Simulation summary

Task: estimate the HSE06 ΔSCF on r2SCAN+rVV10 geometries result for a C atom (in a molecule with no bond to the surface; bonded to 3 H and Si; one of 6 alike) of intact adsorbed SiMe3(NHSiMe3) on low-cristobalite SiO₂ (101) facet terminated by single silanols at 4.9/nm² (coverage 0.61 per nm²) (remark: its lab check passed, but had no case like this).
Answer: C 1s XPS peak position on a binding-energy scale zeroed at the adsorbate-free surface's vacuum level and calibrated with one measured line 289.45 eV

Q: What does PBEsol ΔSCF on r2SCAN+rVV10 geometries give for a C atom (in C2H3O; bonded to O and C, and to Ni of the surface) of reacted acetic acid (split into C2H3O (on Al and Ni) and OH (on Al and Ni)) on bare NiAl(110) (coverage 1.08 per nm²) (remark: its lab check passed, but had no case like this; other products may be lower)?
A: The C 1s binding energy (referenced to the Fermi level, calibrated to one measured line) is 285.37 eV.